[r²SCAN] amorphous In-Zn oxide (In:Zn = 1:2), In atom (neighbours O at 2.04, 2.09, 2.09, 2.21 and 2.26 Å; nearest metal Zn at 2.94 Å; 2.78 Å from the defect) at interstitial H (charge +1; as a hydroxyl; nearest metals Zn at 2.3 Å, Zn at 2.4 Å, Zn at 2.5 Å, In at 2.6 Å and Zn at 2.7 Å) (remark: such values missed their lab check, which had only other elements; a learned potential made the glass; includes a lasting rearrangement of the glass; the sign means little, as η is near 1): ¹¹⁵In NMR quadrupolar coupling parameter C_Q = 233 MHz, η (EFG) = 0.98
[r2SCAN with semicore states] amorphous 10:1:1 indium-gallium-zinc oxide, In atom (bonded to 6 O at 2.14 to 2.39 Å), quenched structure 5, no defects (remark: such values missed their lab check, which had only other elements; a learned potential made the glass): ¹¹⁵In NMR quadrupolar coupling parameter C_Q = -131 MHz
[HSE06 on r2SCAN geometries] amorphous 2:1:3 indium-gallium-zinc oxide, In atom (neighbours O at 2.08, 2.08, 2.15, 2.23 and 2.25 Å; nearest metal Ga at 2.91 Å; 2.35 Å from the defect) at an O vacancy (charge +2; the missing O was bonded to 2 In and 1 Zn; nearest metals In at 2.3 Å, In at 2.5 Å, Zn at 2.8 Å, Ga at 2.9 Å and Ga at 3.0 Å) (remark: such values missed their lab check, which had only other elements; a learned potential made the glass): ¹¹⁵In NMR quadrupolar coupling parameter C_Q = -251 MHz, η (EFG) = 0.33
[HSE06 on r2SCAN geometries] amorphous In-Ga mixed oxide with a molar In-to-Ga ratio of 1:2, In atom (bonded to 6 O; to 5 O without the defect; 3.44 Å from the defect) at an O vacancy holding one H (charge +1; as H on metal; the missing O was bonded to 3 Ga; nearest metals Ga at 1.9 Å, Ga at 1.9 Å, Ga at 2.6 Å, In at 3.2 Å and Ga at 3.3 Å) (remark: such values missed their lab check, which had only other elements; a learned potential made the glass): ¹¹⁵In NMR quadrupolar coupling parameter C_Q = -156 MHz
[HSE06 on r2SCAN geometries] amorphous 1:4:1 indium-gallium-zinc oxide, In atom (neighbours O at 2.09, 2.15, 2.19, 2.19 and 2.30 Å; H at 1.83 Å; nearest metal Ga at 3.00 Å; 1.83 Å from the defect) at an O vacancy holding two H (charge 0; as two H on metals; the missing O was bonded to 1 In, 1 Ga and 2 Zn; nearest metals Zn at 1.9 Å, Zn at 2.0 Å, In at 2.2 Å, Ga at 2.3 Å and Ga at 3.6 Å) (remark: such values missed their lab check, which had only other elements; a learned potential made the glass; includes a lasting rearrangement of the glass): ¹¹⁵In NMR quadrupolar coupling parameter C_Q = -140 MHz, η (EFG) = 0.50
[LAK on r2SCAN geometries] amorphous In-Zn mixed oxide with a molar In-to-Zn ratio of 2:1, In atom (bonded to 5 O at 2.08 to 2.24 Å), quenched structure 4, no defects (remark: such values missed their lab check, which had only other elements; a learned potential made the glass): ¹¹⁵In NMR quadrupolar coupling parameter C_Q = 321 MHz
[r2SCAN with semicore states] amorphous In-Ga mixed oxide with a molar In-to-Ga ratio of 2:1, In atom (bonded to 6 O at 2.11 to 2.52 Å), quenched structure 6, no defects (remark: such values missed their lab check, which had only other elements; a learned potential made the glass): ¹¹⁵In NMR quadrupolar coupling parameter C_Q = 211 MHz
[LAK on r2SCAN geometries] amorphous In-Ga mixed oxide with a molar In-to-Ga ratio of 1:1, In atom (bonded to 6 O at 2.10 to 2.55 Å), quenched structure 5, no defects (remark: such values missed their lab check, which had only other elements; a learned potential made the glass): ¹¹⁵In NMR quadrupolar coupling parameter C_Q = 265 MHz
[LAK on r2SCAN geometries] glassy In2O3, In atom (bonded to 5 O; 2.92 Å from the defect) at an O vacancy with one H 3.8 Å away (charge -1; as H on metal; the missing O was bonded to 3 In; the metals nearest to the vacant site are In at 1.8 Å, In at 1.9 Å, In at 2.2 Å, In at 3.5 Å and In at 3.5 Å) (remark: such values missed their lab check, which had only other elements; a learned potential made the glass; it may ionize in a larger cell; metals trap two of the electrons, and in HSE06 such forms are almost never as stable as charge +1): ¹¹⁵In NMR quadrupolar coupling parameter C_Q = -240 MHz
[r²SCAN] amorphous In-Ga-Zn oxide (In:Ga:Zn = 3:1:1), In atom (bonded to 4 O; 2.95 Å from the defect) at interstitial H (charge -1; as H on metal; nearest metals In at 1.9 Å, In at 2.2 Å, Ga at 2.8 Å, Zn at 2.9 Å and In at 2.9 Å) (remark: such values missed their lab check, which had only other elements; a learned potential made the glass; usually not the lowest form at this charge): ¹¹⁵In NMR quadrupolar coupling parameter C_Q = 208 MHz, η (EFG) = 0.50
[r2SCAN with semicore states] amorphous 1:2:1 indium-gallium-zinc oxide, In atom (bonded to 6 O at 2.10 to 2.32 Å), quenched structure 5, no defects (remark: such values missed their lab check, which had only other elements; a learned potential made the glass): ¹¹⁵In NMR quadrupolar coupling parameter C_Q = 259 MHz
[LAK on r2SCAN geometries] amorphous 2:1:1 indium-gallium-zinc oxide, In atom (bonded to 6 O; 2.56 Å from the defect) at interstitial H (charge +1; as a hydroxyl; nearest metals Zn at 2.5 Å, In at 2.6 Å, Zn at 2.7 Å, Ga at 2.9 Å and Zn at 2.9 Å) (remark: such values missed their lab check, which had only other elements; a learned potential made the glass; includes a lasting rearrangement of the glass): ¹¹⁵In NMR quadrupolar coupling parameter C_Q = 186 MHz
[HSE06 on r2SCAN geometries] amorphous In-Zn mixed oxide with a molar In-to-Zn ratio of 1:3, In atom (bonded to 5 O; 3.33 Å from the defect) (the higher in coupling of 2 such) at an O vacancy holding two H (charge 0; as two H on metals; the missing O was bonded to 1 In and 3 Zn; nearest metals In at 2.0 Å, Zn at 2.1 Å, Zn at 2.1 Å, Zn at 2.3 Å and In at 3.3 Å) (remark: such values missed their lab check, which had only other elements; a learned potential made the glass): ¹¹⁵In NMR quadrupolar coupling parameter C_Q = 329 MHz
[r²SCAN] amorphous In-Ga mixed oxide with a molar In-to-Ga ratio of 3:1, In atom (neighbours O at 2.09, 2.14, 2.20, 2.28 and 2.51 Å; H at 1.86 Å; nearest metal In at 3.06 Å; 1.86 Å from the defect) at an O vacancy holding one H (charge +1; as H on metal; the missing O was bonded to 3 In and 1 Ga; nearest metals In at 2.0 Å, In at 2.4 Å, Ga at 2.5 Å, In at 2.6 Å and In at 2.8 Å) (remark: such values missed their lab check, which had only other elements; a learned potential made the glass; includes a lasting rearrangement of the glass): ¹¹⁵In NMR quadrupolar coupling parameter C_Q = 231 MHz, η (EFG) = 0.55
[LAK on r2SCAN geometries] amorphous In-Zn mixed oxide with a molar In-to-Zn ratio of 5:1, In atom (bonded to 5 O; 2.58 Å from the defect) at interstitial H (charge +1; as a hydroxyl; nearest metals In at 2.6 Å, In at 2.7 Å, In at 2.8 Å, In at 2.9 Å and In at 3.1 Å) (remark: such values missed their lab check, which had only other elements; a learned potential made the glass): ¹¹⁵In NMR quadrupolar coupling parameter C_Q = -199 MHz
[LAK on r2SCAN geometries] amorphous In-Ga mixed oxide with a molar In-to-Ga ratio of 1:5, In atom (bonded to 6 O at 2.06 to 2.39 Å), quenched structure 4, no defects (remark: such values missed their lab check, which had only other elements; a learned potential made the glass; the sign means little, as η is near 1): ¹¹⁵In NMR quadrupolar coupling parameter C_Q = -200 MHz
[HSE06 on r2SCAN geometries] amorphous 3:2:1 indium-gallium-zinc oxide, In atom (bonded to 4 O and 1 H; to 4 O without the defect; 2.13 Å from the defect) at interstitial H (charge -1; as H on metal; nearest metals Ga at 1.7 Å, In at 2.1 Å, In at 2.1 Å, In at 2.9 Å and Ga at 3.2 Å) (remark: such values missed their lab check, which had only other elements; a learned potential made the glass; usually not the lowest form at this charge): ¹¹⁵In NMR quadrupolar coupling parameter C_Q = 288 MHz
[LAK on r2SCAN geometries] amorphous In-Ga-Zn oxide (In:Ga:Zn = 5:1:6), In atom (bonded to 6 O at 2.08 to 2.37 Å), defect-free, quenched sample 7 (remark: such values missed their lab check, which had only other elements; a learned potential made the glass): ¹¹⁵In NMR quadrupolar coupling parameter C_Q = 249 MHz
[r²SCAN] amorphous In-Ga-Zn oxide (In:Ga:Zn = 4:1:1), In atom (bonded to 6 O; 2.59 Å from the defect) at interstitial H (charge -1; as a hydroxyl; nearest metals In at 2.6 Å, In at 2.6 Å, In at 2.7 Å, Ga at 3.1 Å and In at 3.1 Å) (remark: such values missed their lab check, which had only other elements; a learned potential made the glass; metals trap two of the electrons, and in HSE06 such forms are almost never as stable as charge +1; includes a lasting rearrangement of the glass): ¹¹⁵In NMR quadrupolar coupling parameter C_Q = -207 MHz, η (EFG) = 0.31
[LAK on r2SCAN geometries] amorphous In-Zn mixed oxide with a molar In-to-Zn ratio of 1:1, In atom (bonded to 6 O; 3.55 Å from the defect) at an O vacancy holding two H (charge 0; as two H on metals; the missing O was bonded to 2 In and 2 Zn; nearest metals Zn at 2.0 Å, In at 2.1 Å, Zn at 2.5 Å, In at 2.7 Å and In at 3.4 Å) (remark: such values missed their lab check, which had only other elements; a learned potential made the glass; the structure isn't a minimum in HSE06): ¹¹⁵In NMR quadrupolar coupling parameter C_Q = -103 MHz
[HSE06 on r2SCAN geometries] amorphous 1:1:2 indium-gallium-zinc oxide, In atom (bonded to 6 O; 2.97 Å from the defect) at interstitial H (charge +1; as a hydroxyl; nearest metals Zn at 2.4 Å, Zn at 2.6 Å, Zn at 2.8 Å, Ga at 2.9 Å and In at 3.0 Å) (remark: such values missed their lab check, which had only other elements; a learned potential made the glass; includes a lasting rearrangement of the glass): ¹¹⁵In NMR quadrupolar coupling parameter C_Q = 245 MHz
[HSE06 on r2SCAN geometries] amorphous 3:1:2 indium-gallium-zinc oxide, In atom (with a share of the trapped electrons; neighbours O at 2.16, 2.30, 2.44, 2.47 and 2.56 Å; nearest metal Zn at 2.69 Å; 1.86 Å from the defect) at an O vacancy holding one H (charge -1; as H on metal; the missing O was bonded to 1 In and 2 Zn; nearest metals Zn at 1.8 Å, In at 1.9 Å, Zn at 1.9 Å, In at 3.1 Å and Ga at 3.5 Å) (remark: such values missed their lab check, which had only other elements; a learned potential made the glass; it may ionize in a larger cell; metals trap two of the electrons, and in HSE06 such forms are almost never as stable as charge +1): ¹¹⁵In NMR quadrupolar coupling parameter C_Q = -442 MHz, η (EFG) = 0.21
[HSE06 on r2SCAN geometries] amorphous 2:3:1 indium-gallium-zinc oxide, In atom (bonded to 6 O; 2.79 Å from the defect) at interstitial H (charge -1; as a hydroxyl; nearest metals Ga at 2.4 Å, Zn at 2.6 Å, In at 2.8 Å, Ga at 3.0 Å and Ga at 3.1 Å) (remark: such values missed their lab check, which had only other elements; a learned potential made the glass; metals trap two of the electrons, and in HSE06 such forms are almost never as stable as charge +1; includes a lasting rearrangement of the glass; the sign means little, as η is near 1): ¹¹⁵In NMR quadrupolar coupling parameter C_Q = -132 MHz
[LAK on r2SCAN geometries] glassy InGaZnO4, In atom (neighbours O at 2.10, 2.20, 2.23, 2.24 and 2.41 Å; H at 1.80 Å; nearest metal Zn at 3.09 Å; 1.8 Å from the defect) at an O vacancy with one H 3.4 Å away (charge -1; as H on metal; the missing O was bonded to 3 In and 1 Ga; the metals nearest to the vacant site are Ga at 1.5 Å, Zn at 1.9 Å, Ga at 2.2 Å, Zn at 3.2 Å and Ga at 3.3 Å) (remark: such values missed their lab check, which had only other elements; a learned potential made the glass; metals trap two of the electrons, and in HSE06 such forms are almost never as stable as charge +1): ¹¹⁵In NMR quadrupolar coupling parameter C_Q = -291 MHz, η (EFG) = 0.72